Q: What does r2SCAN on HSE06 geometries give for the Fe_Y defect in cubic Y₂O₃ in Ia3̄ (charge +1, spin 2, on the Y site with 6 O at a mean 2.28 Å, about Ci symmetry, nucleus: O with 1 Fe at 1.94 Å and 3 Y at 2.39 to 2.42 Å, 1.94 Å from the atom with the most spin, mean of 2 alike)?
A: The nuclear quadrupole coupling constant of ¹⁷O is -5.12 MHz and the N↑ − N↓ in the atom's Voronoi cell is 0.043 electrons.

Q: What does r2SCAN on HSE06 geometries give for the Co_Hf defect in hafnon (HfSiO₄) (charge -3, spin 1, about C2v symmetry, nucleus: O with 1 Si at 1.60 Å, 1 Hf at 2.00 Å and 1 Co at 2.25 Å, 2.25 Å from the atom with the most spin, mean of 2 alike)?
A: The nuclear quadrupole coupling constant of ¹⁷O is -3.31 MHz and the N↑ − N↓ in the atom's Voronoi cell is 0.014 electrons.

Task: estimate the DFT-HSE06 result for the Ti_Hf-Oᵢ associate in baddeleyite-type HfO₂ (charge +1, spin 1/2, about C1 symmetry, nucleus: O with 1 O at 1.36 Å and 3 Hf at 2.17 to 2.75 Å, part of the defect and with the most spin) (remark: the sign means little, as η is near 1).
Answer: nuclear quadrupole coupling constant of ¹⁷O 14.4 MHz and EFG asymmetry parameter η 0.92

Q: What does DFT-HSE06 give for the N_O-W_Hf associate in HfZrO₄ in Pc (polar orthorhombic phase, Hf and Zr in alternate (001) planes, charge 0, spin 1/2, on the O site with 2 Hf and 1 Zr at a mean 2.11 Å, about C1 symmetry, nucleus: O with 1 Hf at 2.02 Å and 2 Zr at 2.03 to 2.14 Å, 2.77 Å from the atom with the most spin) (remark: the sign means little, as η is near 1)?
A: The nuclear quadrupole coupling constant of ¹⁷O is -0.73 MHz and the EFG asymmetry parameter η is 0.95.

Task: estimate the r2SCAN on HSE06 geometries result for the Ni_Al defect in α-Al₂O₃ in R3̄c (charge -2, spin 1/2, about C1 symmetry, nucleus: O with 3 Al at 1.77 to 1.87 Å and 1 Ni at 2.00 Å, 2.0 Å from the atom with the most spin).
Answer: nuclear quadrupole coupling constant of ¹⁷O 2.09 MHz and N↑ − N↓ in the atom's Voronoi cell 0.005 electrons

Task: estimate the r2SCAN on HSE06 geometries result for Ca on Zr's site next to a vacancy of O in monoclinic ZrO2 in P21/c (charge +1, spin 1/2, on the O site with 3 Zr at a mean 2.09 Å, about C1 symmetry, nucleus: O with 3 Zr at 2.05 to 2.22 Å, 2.53 Å from the atom with the most spin) (remark: this charge is never the stable one).
Answer: nuclear quadrupole coupling constant of ¹⁷O -2.08 MHz and N↑ − N↓ in the atom's Voronoi cell 0.118 electrons

Q: What does r2SCAN on HSE06 geometries give for C on O's site next to Sn on Ga's site in β-Ga2O3 in C2/m (charge 0, spin 1/2, on the Ga site with 6 O at a mean 2.00 Å and the O site with 3 Ga at a mean 1.87 Å, about Cs symmetry, nucleus: O with 4 Ga at 1.89 to 2.09 Å, 2.98 Å from the atom with the most spin, mean of 2 alike) (remark: this charge is never the stable one)?
A: The nuclear quadrupole coupling constant of ¹⁷O is -1.57 MHz and the N↑ − N↓ in the atom's Voronoi cell is 0.007 electrons.

Q: What does DD-PBE0 on HSE06 geometries give for the Si_La-V_O associate in hexagonal La₂O₃ in P3̄m1 (charge 0, spin 1/2, on the O site with 4 La at a mean 2.39 Å, about Cs symmetry, nucleus: O with 4 La at 2.36 to 2.41 Å, 4.66 Å from the atom with the most spin) (remark: this charge is never the stable one; the sign means little, as η is near 1)?
A: The nuclear quadrupole coupling constant of ¹⁷O is -0.57 MHz.